Calculated properties

Within PBEsol+DMFT, the (100) surface of Ir2Co (C2/m) (14.0 Å film) is found to have a maximum PM-phase persistent d-shell moment of 0.789 Bohr magnetons, a maximum instantaneous local moment of a d shell of 1.649 Bohr magnetons and a mass enhancement m*/m of 1.607.

Within DFT-r2SCAN, a neutral carbon-on-nitrogen antisite (site 2 of 3) in trigonal Ti4V2C3N3 (P3m1) (supercell of 48 atoms) is found to have an average outward movement of the atoms coordinating the defect site of -0.009 Å.

a tetragonal Sc2CuGa2(100) slab (P4/mbm) (9.7 Å thick film) was studied in HSE12s, where its theoretical bandgap energy equals 0.00 eV.

A neutral vacancy on the tungsten sublattice in monoclinic SrW2O6 (C2/m) (27-atom supercell, referenced to the pure elements) was studied in optB88-vdW (remark: doubtful: it includes the strain energy of another functional's geometry), where its E_f equals 0.72 eV.

cubic ordered MgZn0.25Cd0.75LaIn (P-43m) was studied in PET-MAD-S 1.6 (machine-learned potential), where its GH equals 15.77 GPa, its Young's modulus (Voigt–Reuss–Hill average) equals 43.28 GPa, its highest Γ-point phonon frequency of the simulation cell equals 193.4 1/cm, its energy relative to the composition-weighted average of MgLaZnIn and MgLaCdIn in their F-43m forms equals -0.120 meV atom⁻¹, its Poisson's ratio from the Hill-averaged bulk and shear moduli equals 0.372 and its longitudinal sound speed in the polycrystalline material equals 3.522 km/s.

a tetragonal CrNiN2(110) slab (I-42d) (7.6 Å thick film) was studied in DFT (LDA), where its electron work function equals 5.43 eV.

Within DFT-PBEsol, tetragonal KSrBi (P4/nmm) is found to have an elastic modulus C11 of 27.60 GPa, an elastic modulus C12 of 2.75 GPa, an elastic modulus C13 of 12.14 GPa, an elastic modulus C33 of 26.30 GPa and an elastic modulus C44 of 0.24 GPa.

Within HSEsol, a monoclinic CuGaOS(110) slab (P21/c) (8.9 Å thick film) (remark: doubtful: it includes the strain energy of another functional's geometry) is found to have a surface formation energy of 0.41 J m-2.

an orthorhombic Nb5Au(100) slab (Cmmm) (9.2 Å thick film) was studied in DFT (LDA) (remark: doubtful: it includes the strain energy of another functional's geometry), where its surface formation energy equals 2.42 J m-2.

A palladium-for-nickel substitution (site 1 of 2) in triclinic Zr2Ni2P3 (P-1) (substituted fraction x = 1/8) was studied in DFT-r2SCAN, where its energy of substitution equals 0.50 eV.

A sheet of ZrReSe4 (C2/m) (2 layers) was studied in rVV10 (remark: doubtful: the cells may differ in a second way, such as a distortion that only some of them made, so their differences needn't come from the stated change), where its electronic DOS in a window of about ±0.2 eV centered on the Fermi energy equals 0.443 states/eV per atom.

Within DFT-r2SCAN, triclinic Ir2Rh3Pt2 (P-1) is found to have an electronic DOS in a window of about ±0.4 eV centered on the Fermi energy of 1.288 states/eV per atom.

Within DFT-HSE06, Ge substituting for Si in Nb3Si2 (P4/mbm) (1 in 12) is found to have an electronic DOS in a window of about ±0.4 eV centered on the Fermi energy of 0.440 states/eV per atom.

Within DFT-PBEsol, the (100) surface of Ag2Sn3Se8 (C2/m) (12.5 Å film) is found to have a surface formation energy of -0.02 J m-2.

A neutral Hf vacancy (site 1 of 2) in Hf4Nb2C3N3 (P2/m) (24-atom cell, from the pure elements) was studied in r2SCAN+D3(BJ) (remark: doubtful: it includes the strain energy of another functional's geometry), where its E_f equals 5.25 eV.

A tin-for-silicon substitution (5-fold site) in tetragonal SrPdSi3 (I4mm) (substituted fraction x = 1/27) was studied in r2SCAN-L, where its electronic DOS in a window of about ±0.4 eV centered on the Fermi energy equals 0.335 states/eV per atom.

A bromine-for-oxygen substitution (site 2 of 4) in monoclinic RbEuS2O8 (C2/c) (substituted fraction x = 1/32) was studied in DFT-HSE06, where its energy of substitution equals 2.89 eV.

Within DFT-PBEsol, a neutral vacancy on the boron sublattice in orthorhombic PuReB2 (Pnma) (supercell of 32 atoms) is found to have a max. displacement of host atoms of 0.212 Å.

Within rev-vdW-DF2, the (110) surface of Sr2PdAg (Fm-3m) (5.3 Å film) (remark: doubtful) is found to have an electron work function of 2.49 eV.

A neutral vacancy on the silver sublattice (14-fold site) in tetragonal BaAg6P2 (P4/mmm) (36-atom supercell, referenced to the pure elements) was studied in vdW-DF2 (remark: doubtful: it includes the strain energy of another functional's geometry), where its E_f equals 0.20 eV.

Within r2SCAN+SOC, an orthorhombic BaHfSe3(110) slab (Cmcm) (10.0 Å thick film) (remark: doubtful: it includes the strain energy of another functional's geometry) is found to have a surface formation energy of 0.33 J m-2.

Within r2SCAN+rVV10+SOC, the (100) surface of Y3PSb2 (I4/mmm) (8.4 Å film) is found to have an electronic DOS in a window of about ±0.2 eV centered on the Fermi energy of 0.206 states/eV per atom.

A platinum-for-tin substitution in NiAs-type SnCu (P63/mmc) (substituted fraction x = 1/16) was studied in DFT-PBEsol, where its energy of substitution equals 0.68 eV.

tetragonal Ba3Mg2 (P4/mmm) was studied in DFT-PBEsol, where its theoretical bandgap energy equals 0.00 eV.

Within DFT-HSE06, the (010) surface of Ti6VRh5 (Cmmm) (12.9 Å film) is found to have an electronic DOS in a window of about ±0.2 eV centered on the Fermi energy of 0.498 states/eV per atom.

Within DFT-PBEsol, the (110) surface of ZrPd2In (P4/mmm) (4.8 Å film) is found to have a surface formation energy of 1.16 J m-2.

monoclinic Sn5Ge7 (Cm) was studied in DFT-PBEsol, where its electronic DOS in a window of about ±0.4 eV centered on the Fermi energy equals 0.111 states/eV per atom.

A copper-for-magnesium substitution in monoclinic Rb2MgZn2Se4 (C2/m) (substituted fraction x = 1/4) was studied in B3LYP, where its theoretical largest Eg near the Fermi energy equals 1.644 eV, its theoretical HOMO-LUMO gap equals 1.644 eV, its total spin magnetic moment of the cell equals 1 Bohr magnetons and its max. atomic spin moment ms equals 0.348 Bohr magnetons.

When undoped GaAs0.25Sb0.75 (alloy, F-43m) is measured, the band gap is 0.68 eV (polycrystal, 300 K, optical). Within r2SCAN+D3(BJ), an aluminum-for-gallium substitution (site 2 of 6) in monoclinic ordered GaAs0.25Sb0.75 (Cm) (x_Al = 3.12%) is found to have a theoretical largest Eg near the Fermi energy of 0.498 eV and a theoretical HOMO-LUMO gap of 0.498 eV.

DyAl3 (Pm-3m) was studied in PBEsol+U, where its net magnetic moment μ equals 1.16 Bohr magnetons per atom.

a hexagonal CaVB4(11-20) slab (P6/mmm) (7.6 Å thick film) was studied in DFT-r2SCAN, where its electronic DOS in a window of about ±0.2 eV centered on the Fermi energy equals 0.292 states/eV per atom.

Hf substituting for Ta in CsB2TaO6 (Pmn21) (1 in 4) was studied in r2SCAN+D3(BJ) (remark: doubtful: it includes the strain energy of another functional's geometry), where its energy of substitution equals 1.14 eV.